First-principles data

cubic Sr2FeNbO6 (space group #225) by PET-OMat-S (machine-learned potential) (remark: not the ground state) => volume 12.6 Å³ per atom
tetragonal TiNb2Mn3 (space group #123), ε_[100] = +0.5%, uniaxial by DFT (PBEsol) => density of states within about 0.2 eV of the Fermi level 0.722 states/eV per atom, spin polarisation near the Fermi level -11.99 %, largest spin moment on one atom 0.154 μB, energy relative to the unstrained cell 0.368 meV/atom, uniaxial stress, positive in tension 1.766 GPa
trigonal Ga5AlPBi5 (space group #156) by DFT (r2SCAN) => lowest optical phonon at the zone centre (negative if imaginary) 22.72 cm⁻¹
Sr4GeTeI2 (space group P2/m), -1.5% uniaxial strain along [100] by rev-vdW-DF2 => energy relative to the unstrained cell 1.028 meV/atom, uniaxial stress, positive in tension -0.568 GPa